Simulation summary

Y6GeSb3Se2 in C2/m by r²SCAN+rVV10 -> lightness (L*) 66, a* 1, b* 2, C* (CIELAB color) 2
HfTa2Ga in Cmcm by DFT-r2SCAN -> lightness (L*) 77, a* 2, b* 7, C* (CIELAB color) 8
Hf3CuBi in C2/m by DFT-r2SCAN -> lightness (L*) 76, a* 2, b* 3, C* (CIELAB color) 3
La2Y2Mg in C2/m by DFT-r2SCAN -> lightness (L*) 83, a* 0.00, b* 1, C* (CIELAB color) 1
Sr2Ni2Ir in Immm by DFT-r2SCAN -> lightness (L*) 75, a* 1, b* 1, C* (CIELAB color) 2
Y3ScAu2 in Pmc21 by DFT-r2SCAN -> lightness (L*) 76, a* 0.00, b* 7, C* (CIELAB color) 7
ScTi2Ir9 in P4/mmm by DFT-r2SCAN -> lightness (L*) 81, a* -2, b* -4, C* (CIELAB color) 5
Co4Rh5 in I4/mmm by DFT-r2SCAN -> lightness (L*) 88, a* 1, b* 3, C* (CIELAB color) 3
ZrZnSb2 in Amm2 by DFT-r2SCAN -> lightness (L*) 78, a* -3, b* 4, C* (CIELAB color) 5
CaCo3Ga2 in P6/mmm by DFT-r2SCAN -> lightness (L*) 77, a* 1, b* 6, C* (CIELAB color) 6
Ti6O2N in P-31m by DFT-r2SCAN -> lightness (L*) 77, a* 1, b* 0.00, C* (CIELAB color) 1
Y2Ag2Al3 in C2/m by DFT-r2SCAN -> lightness (L*) 77, a* 2, b* 2, C* (CIELAB color) 3
Ca2Ag3Sn2 in C2/m by DFT-r2SCAN -> lightness (L*) 81, a* -1, b* 4, C* (CIELAB color) 5
ThNi2Sn2 in P4/nmm by DFT-r2SCAN -> lightness (L*) 74, a* 3, b* 5, C* (CIELAB color) 6
Sr3Zn2In9 in Immm by DFT-r2SCAN -> lightness (L*) 85, a* 0.00, b* -2, C* (CIELAB color) 2
La2Rh6SnB in R-3m by DFT-r2SCAN -> lightness (L*) 80, a* 3, b* 9, C* (CIELAB color) 9
MgRuGe in P4/nmm by DFT-r2SCAN -> lightness (L*) 77, a* 1, b* 10, C* (CIELAB color) 10
Y4AsTeSe2 in P2/m by r²SCAN+rVV10 -> lightness (L*) 51, a* 20, b* 0.00, C* (CIELAB color) 20
CaPt3P in I4mm by DFT-r2SCAN -> lightness (L*) 77, a* 8, b* 0.00, C* (CIELAB color) 8
Ni2Zn3 in R-3m by DFT-r2SCAN -> lightness (L*) 76, a* 3, b* 10, C* (CIELAB color) 10
Cs2ScTe3 in Cmcm by r²SCAN+rVV10 -> lightness (L*) 49, a* 6, b* -6, C* (CIELAB color) 9
Au5Ga in P21/m by DFT-r2SCAN -> lightness (L*) 88, a* -1, b* 13, C* (CIELAB color) 13
Cu2Si in C2/m by DFT-r2SCAN -> lightness (L*) 83, a* 0.00, b* 2, C* (CIELAB color) 2
Ti3Sn in Pm-3m by DFT-r2SCAN -> lightness (L*) 79, a* -2, b* 5, C* (CIELAB color) 6
Ta2NbRh in Ama2 by DFT-r2SCAN -> lightness (L*) 85, a* -1, b* -1, C* (CIELAB color) 2
MgIn5Ga2 in I4/mmm by DFT-r2SCAN -> lightness (L*) 96, a* -1, b* -1, C* (CIELAB color) 1
Sr2Zn6Sn3 in P-62m by DFT-r2SCAN -> lightness (L*) 80, a* -4, b* -5, C* (CIELAB color) 6
Pd5Zn2In in Pbam by DFT-r2SCAN -> lightness (L*) 84, a* 1, b* 6, C* (CIELAB color) 6
SrMg5Cu2 in Immm by DFT-r2SCAN -> lightness (L*) 89, a* 0.00, b* 2, C* (CIELAB color) 2
Y2PdAu in P4/mmm by DFT-r2SCAN -> lightness (L*) 69, a* 10, b* 15, C* (CIELAB color) 18
Pu2Br4F in R-3m by r²SCAN+U -> lightness (L*) 44, a* 0.00, b* -4, C* (CIELAB color) 4
SrRh3BAs in Cmcm by DFT-r2SCAN -> lightness (L*) 76, a* -2, b* 6, C* (CIELAB color) 7